heavily Zn-doped γ-InSe (R3m), [Zn] = 1.1×10²¹ cm⁻³ (6.25% of In sites), bulk layered crystal, periodic neutral dopants, site beside 3 Se and 1 In (lower half of its layer, along z), undoped r2SCAN+rVV10 lattice, site symmetry 3m, no SOC | r2SCAN on r2SCAN+rVV10 geometries (remark: the same calculation in HSE06 missed its lab check; another form is close in energy, and other methods may prefer it) | Drude optical mass parallel to c for the rigid valence bands of the undoped host with the same number of holes: 0.333 mₑ | rigid-band in-plane (⊥ c) optical effective mass of the undoped host at the same hole density: 1.35 mₑ
2H-WSe₂:Cl (P63/mmc, 6.25% Se-site substitution, [Cl] = 2.0×10²¹ cm⁻³), layered bulk crystal, periodic neutral dopants, pristine r2SCAN+rVV10 cell, no SOC | LAK on r2SCAN+rVV10 geometries (remark: the same calculation in HSE06 missed its lab check) | c-axis electron conductivity mass of the pristine host under equivalent rigid-band n-type doping: 0.593 mₑ | optical effective mass perpendicular to the c axis (undoped host, rigid bands, same electron concentration): 0.649 mₑ